Calculated properties

* clean wurtzite ZnO(10-10), ordered monolayer of the thiol C11H25NS (R-SH → RS* + H*, R = 11-aminoundecyl, H* on a surface anion), 3.98 molecules per nm², 2 per cell: optB88-vdW on rev-vdW-DF2 geometries (remark: this kind of calculation missed its lab check; such changes were mostly too negative) vacuum level shift ΔE_vac on coating, excluding band bending -0.29 eV
* bare RuO2(110), ordered monolayer of the thiol C8H18S (R-SH → RS* + H*, R = octyl, H* on a surface anion), 3.4 molecules per nm², 2 per cell: BEEF-vdW on rev-vdW-DF2 geometries (remark: this kind of calculation missed its lab check; r2SCAN+rVV10's magnetism here may be an artefact; such changes were mostly too negative; without spin, though the layer may be magnetic) work function shift ΔΦ on coating -0.76 eV
* bare (111)-oriented iridium surface, ordered monolayer of the carboxylic acid C12H25NO2 (R-COOH → RCOO* + ½ H2, R = 11-aminoundecyl), 3.93 molecules per nm², 1 per cell: BEEF-vdW on rev-vdW-DF2 geometries (remark: this kind of calculation missed its lab check; such changes were mostly too negative) work function shift ΔΦ on coating -2.66 eV
* bare (111)-oriented palladium surface, ordered monolayer of the phosphonic acid C6H7O3P (R-PO(OH)2 → RPO3H* + ½ H2, R = phenyl), 4.36 molecules per nm², 2 per cell: r2SCAN+rVV10 on rev-vdW-DF2 geometries (remark: this kind of calculation missed its lab check; r2SCAN+rVV10's magnetism here may be an artefact; such changes were mostly too negative; without spin, though the layer may be magnetic) work function shift ΔΦ on coating -1.70 eV
* hydroxylated rutile SnO2(110), with 4.7 terminal OH and 4.7 bridging OH per nm², ordered monolayer of the aminosilane C22H49NSi (O-H* + R-SiMe2(NMe2) → O-SiMe2R* + HNMe2, R = octadecyl), 3.11 molecules per nm², 2 per cell: r2SCAN+rVV10 on rev-vdW-DF2 geometries (remark: this kind of calculation missed its lab check; sensitive to the slab's thickness; such changes were mostly too negative) vacuum level shift ΔE_vac on coating, excluding band bending -0.42 eV
* bare (0001)-oriented rhenium surface, ordered monolayer of the thiol C4H10S (R-SH → RS* + ½ H2, R = butyl), 5.08 molecules per nm², 1 per cell: BEEF-vdW on rev-vdW-DF2 geometries (remark: this kind of calculation missed its lab check; such changes were mostly too negative) work function shift ΔΦ on coating -1.44 eV
* bare (110)-oriented tantalum surface, ordered monolayer of the phosphonic acid C12H24F3O3P (R-PO(OH)2 → RPO3H* + ½ H2, R = 12,12,12-trifluorododecyl), 3.72 molecules per nm², 2 per cell: optB88-vdW on rev-vdW-DF2 geometries (remark: this kind of calculation missed its lab check; such changes were mostly too negative; noisy by about 0.05 eV) work function shift ΔΦ on coating -0.86 eV
* bare MgO(100), ordered monolayer of the carboxylic acid C13H26O2 (R-COOH → RCOO* + H*, R = dodecyl, H* on a surface anion), 3.25 molecules per nm², 2 per cell: r2SCAN+rVV10 on rev-vdW-DF2 geometries (remark: this kind of calculation missed its lab check; such changes were mostly too negative) vacuum level shift ΔE_vac on coating, excluding band bending 0.85 eV
* OH-terminated 4H-SiC(0001), one OH per outermost Si atom, ordered monolayer of the aminosilane C11H19NSi (O-H* + R-SiMe2(NMe2) → O-SiMe2R* + HNMe2, R = benzyl), 2.44 molecules per nm², 1 per cell: rev-vdW-DF2 (remark: this kind of calculation missed its lab check; on the hexagonally stacked one of this polytype's two terraces; such changes were mostly too negative; the uncoated slab has two close forms, which differ in work function) vacuum level shift ΔE_vac on coating, excluding band bending 0.19 eV
* bare (111)-oriented rhodium surface, ordered monolayer of the alcohol C4H10O (R-OH → RO* + ½ H2, R = butyl), 5.36 molecules per nm², 1 per cell: BEEF-vdW on rev-vdW-DF2 geometries (remark: this kind of calculation missed its lab check; such changes were mostly too negative) work function shift ΔΦ on coating -1.44 eV
* bare RuAl(110), ordered monolayer of the carboxylic acid C12H22O2 (R-COOH → RCOO* + ½ H2, R = undec-10-enyl), 3.19 molecules per nm², 2 per cell: rev-vdW-DF2 (remark: this kind of calculation missed its lab check; r2SCAN+rVV10's magnetism here may be an artefact; such changes were mostly too negative) work function shift ΔΦ on coating -0.81 eV
* bare (111)-oriented aluminum surface, ordered monolayer of the thiol C11H24OS (R-SH → RS* + ½ H2, R = 11-hydroxyundecyl), 4.84 molecules per nm², 1 per cell: optB88-vdW on rev-vdW-DF2 geometries (remark: this kind of calculation missed its lab check; such changes were mostly too negative; noisy by about 0.05 eV; a thicker slab binds a little more weakly) work function shift ΔΦ on coating -0.64 eV